Calculated properties

When the (100) surface of Zr5Cu2Al in I4/mmm (10.7 Å film) is calculated with r²SCAN+D3(BJ)-ATM+SOC, the work function is 3.69 eV.
We ran r2SCAN on substitutional Pt on the Co site (PtCo) in AlCo₃Zr₂ in P6₃/mmc, #194 (x_Pt = 5.56%) and found that its lattice constant a is 5.088 Å, its lattice constant c is 7.665 Å, its mean distance from the doped site to its 12 nearest neighbours is 2.747 Å and its change in volume per atom is 1.213 %.
When an ultrathin sheet of SrGe₂As₂ in R3̄m, #166 (thickness 1 layer) is calculated with r²SCAN+rVV10, the calculated smallest direct gap is 0.957 eV.
When the (11-20) surface of MgPtO3 in R3c (5.2 Å film) is calculated with BEEF-vdW (remark: doubtful: it includes the strain energy of another functional's geometry), the surface energy is 1.57 J/m2.